Calculated properties

With harmonic transition-state theory on rev-vdW-DF2, we obtain for SiBr$_{2}$* → SiBr* + Br* on the Sc/Si-terminated ScSi(010) surface (lattice constants c < a < b) (remark: this method missed its lab check on barriers; no saddle was found on the path) a lg(k$_{fwd}$/s⁻¹) at 200 °C of 13.0, a lg(k$_{fwd}$/s⁻¹) at 300 °C of 13.1, a lg(k$_{fwd}$/s⁻¹) at 400 °C of 13.1 and a log₁₀ of the surface reaction probability per collision from the gas phase at 300 °C of 0.0. With LAK on r2SCAN geometries, we obtain for the 4H polytype of SiC (P6₃mc) in which beryllium occupies 1.56% of the carbon sites (7.6×10²⁰ dopants per cm³) (charge-neutral periodic doping, quasicubic site bonded to 4 silicon atoms, cell fixed to the undoped r2SCAN lattice, dopant site symmetry 3m, no spin-orbit interaction) (remark: not checked against measurements; another form is close in energy, and other methods may prefer it) a band velocity relative to the undoped band's, corrected for the dopant array's band folding, valence band, at the level one hole per dopant would reach of 0.94, a retained spectral weight of the unfolded valence band at the energy corresponding to one hole per dopant of 77 %, a percentage of valence-band character on Be at the hole Fermi level for one hole per dopant of 0.6 % and an undoped valence-band weight on the to-be-substituted atom at E$_{F}$ for a hole density equal to the dopant density of 1.1 %. Calculations on an In atom (bonded to 6 O; to 5 O without the defect; 3.91 Å from the defect) at an O vacancy (charge +2; the missing O was bonded to 1 In and 2 Ga; nearest metals Ga at 1.8 Å, In at 1.9 Å, Ga at 2.9 Å, Ga at 3.2 Å and In at 3.7 Å) in amorphous In-Ga oxide (In:Ga = 1:1) with DFT (r2SCAN) (remark: such values missed their lab check, which had only other elements; a learned potential made the glass) yield a QCC C_Q for In-115 of -197 MHz and a η$_{Q}$ of 0.55. Calculations on the uncharged aqueous species [WF$_{4}$(H$_{2}$O)$_{2}$] (spin-1 octahedral complex) with B3LYP-D4/C-PCM with no outer waters yield a maximum harmonic frequency ω$_{max}$ of 3775 cm-1. With RPBE on r2SCAN geometries, we obtain for Zr-site Ir in amorphous ZrB$_{2}$ (unweighted average over sites) (remark: not checked against measurements; a learned potential made the glass; some hops don't start from their lowest state; some hops differ from the host atom's; sites were chosen for an easy hop of the host's atom) a defect-pair binding energy with a neighbouring V_Zr (positive: attractive, negative: repulsive) of 0.11 eV and a ΔQ relative to Zr self-diffusion (ΔE$_{m}$ − E$_{b}$, vacancy mechanism, E$_{b}$ > 0 for attraction) of 0.05 eV. Calculations on the point defect $\mathrm{Nb_{Si}}$ in zincblende SiGe (ordered alloy, ground-state structure in each charge state) with DD-r2SCAN (remark: not checked against measurements) yield a relaxation volume of the defect with charge -1, electron chemical potential at the VBM of 11.5 Å^3, a relaxation volume of the defect with charge -1, electron chemical potential at the CBM of 14.2 Å^3, a gradient of formation energy against tensile biaxial strain, (001) plane, charge -1, p-type limit (E$_{F}$ at VBM) of -81 meV/% and a dE_f/dε (uniaxial stress ∥ [110], tensile ε > 0, q = -1, E$_{F}$ = E$_{VBM}$) of -39 meV/%. With ωB97X-D3(BJ), we obtain for the gas-phase ligand exchange Ti(N(CH3)2)3Cp + Si2H6 → TiH(N(CH3)2)2Cp + CH3N(CH3)SiH2SiH3 an entropy of reaction at 298 K and 1 bar of 25.7 J/(mol K) and a ΔZPVE from reactants to products of 1.2 kJ mol⁻¹. With rev-vdW-DF2, we obtain for Al(N(CH3)2)2(CH3) adsorbed on Al-terminated Al3Ti(110) precovered with 8.6 C per nm² (slab area 1.4 × 10⁻¹⁴ cm² per cell) (remark: this method missed its lab check on clean surfaces; the surface itself rearranges; the layer rearranges into a lower form than its reference; the layer has a lower arrangement that the search missed; may include a further rebuilding of the surface) an E$_{ads}$ (negative if bound) of -4.34 eV and a ΔE$_{ads}$ relative to the clean surface (positive = weaker adsorption) of -1.73 eV. Calculations on a Ga atom (bonded to 5 O; to 4 O without the defect; 3.81 Å from the defect) at an O vacancy with one H 2.9 Å away (charge -1; as H on metal; the missing O was bonded to 1 Ga and 3 Zn; the metals nearest to the vacant site are Zn at 1.7 Å, Ga at 1.7 Å, Zn at 1.7 Å, Zn at 2.6 Å and Zn at 2.9 Å) in amorphous In-Ga-Zn-O (In:Ga:Zn = 1:3:6) with LAK on r2SCAN geometries (remark: such values missed their lab check; a learned potential made the glass; metals trap two of the electrons, and in HSE06 such forms are almost never as stable as charge +1) yield a ⁷¹Ga NMR quadrupolar coupling parameter C_Q of 15.5 MHz. With ωB97X-D3(BJ), we obtain for the pre-reactive complex for the protonolysis reaction BBr3 + (CH3)2NNH2 → BBr2NHN(CH3)2 + HBr in the gas phase (singlet state) a B-Br internuclear distance for the bond broken in going from reactants to products of 2.00 Å, a MBO of the B–Br bond that breaks in the reaction of 1.13, a H-N internuclear distance for the bond broken in going from reactants to products of 1.02 Å, a MBO of the H–N bond that breaks in the reaction of 0.96, a B–N distance (bond formed in the reaction) of 1.64 Å and a Mayer bond order of the new B–N bond made by the reaction of 0.89. With B2GP-PLYP-D3(BJ)//ωB97X-D3(BJ), we obtain for gaseous Co(CO)2(NO)(thf) (name: dicarbonyl(nitrosyl)(tetrahydrofuran)cobalt) (remark: not checked against measurements; an electronic state is unsure) an ionisation energy (vertical) of 7.79 eV. With ωB97X-D3(BJ), we obtain for the protolytic elimination of HI from SiH$_{2}$IOCH$_{3}$ + CH$_{3}$OH to form SiH$_{2}$(OCH$_{3}$)$_{2}$ in the gas phase a R_Si–I (reacting bond in reactant 1) of 2.43 Å, a Mayer's bond order for the reacting silicon-iodine bond in the first-listed reactant of 1.12, a q$_{Hirshfeld}$(Si) in the first reactant of 0.36 e, a second reactant's reacting H–O bond length of 0.96 Å and a H-O Mayer BO (reacting bond, reactant 2) of 0.98. With DFT (r2SCAN), we obtain for the Al-N pair (Al on Ru's site and interstitial N) in Ru (P63/mmc) (96-site supercell, 1.99 Å apart, sharing 2 host neighbours, N beside 5 Ru) (remark: not checked against measurements; the interaction reaches far, so further shells and periodic images may matter) an E$_{b}$ (positive if bound) of 0.410 eV. With TASK, we obtain for V_N defect in the interface region of Al$_{2}$O$_{3}$ on GaN(0001) (4.1 Å from the Al$_{2}$O$_{3}$/Ga-face GaN(0001) interface (interface 1), on the GaN side) (remark: one site in one model; one charge is only metastable; the same calculation in HSE06 missed its lab check) a (+3/+1) charge transition level above the VBM of GaN of -0.06 eV and a (+2/+1) charge transition level above the VBM of GaN of -0.14 eV. With r2SCAN molecular dynamics, we obtain for the recoil ejection of H2O from the surface of reconstructed amorphous Al$_{2}$O$_{3}$ with OH (individual trajectory after a 1.923 eV surface-normal kick toward the vacuum on H$_{2}$O as a whole, linked to the slab by 1 O–Al bond, its O located 1.98 Å below the uppermost atom, 1.11 nm² cell at 0 K) (remark: may be off, as the trajectory didn't conserve energy well; a learned potential made the glass) a H$_{2}$O displacement along the outward normal at t = 206.8 fs of 3.52 Å. With ωB97M-V/SMD//B3LYP-D4, we obtain for the cleavage of the Mo–O bond by aqueous Cl⁻ in the MoO$_{2}$(OH)-OMoO$_{2}$OH cluster model of MoO$_{3}$ (+3 explicit H₂O, c(etchant) = 1 mol/L, metal first coordinates the entering group, alternative to the most favorable path found) (remark: this method missed its lab check; the metal has fewer neighbors than in many solids, so may react far more easily than its film; the metal may hold too few waters; ωB97M-V's barriers on metals are below measured ones; forms with a further bridge, which can be much lower, were left out) an effective activation Gibbs energy at 25 °C (maximum rise above the lowest preceding minimum, reactants included) of 49.2 kJ mol⁻¹.